DFT results

Crystal & Space group & System & Theory & Remark & Result \\
\hline
Br$_2$Cs$_2$F$_4$Hf & C2/m, monoclinic & - & PET-MAD-S 1.6 (machine-learned potential) & doubtful: it relaxed to a cell whose proportions differ from the given one's by over 8% & mean atomic volume 27.2 Å3/atom \\
CoNi$_2$PtSi$_8$ & R$\bar{3}$m, rhombohedral & external pressure of 6 GPa & r2SCAN meta-GGA & - & D(E) averaged from about 0.4 eV below to about 0.4 eV above E$_F$ 0.174 states/eV per atom \\
Co$_4$Mn$_3$Pt & P$\bar{4}$m2, tetragonal & - & rev-vdW-DF2 & - & magnetic moment 0.31 Bohr magnetons per atom \\
GeNiV & I4/mmm, tetragonal & - & SCAN & - & calculated bandgap energy 0.00 eV \\
AgCo & P2$_1$/m, monoclinic & - & DFT (PBEsol) & without LO-TO splitting & highest optical phonon frequency at Γ 249 cm-1 \\
GeSi10C3 & R3m & - & PET-MAD-S 1.6 (machine-learned potential) & doubtful: it includes the strain energy of another functional's geometry & formation enthalpy 0.61 eV per atom \\
AuAgC4P4 & P2/c & - & DD-r²SCANH & - & calculated smallest direct gap 1.998 eV \\
Sb$_2$Se$_3$ (antimony triselenide) & - & 2D sheet & HSE06@PBE & - & calculated bandgap energy 1.28 eV \\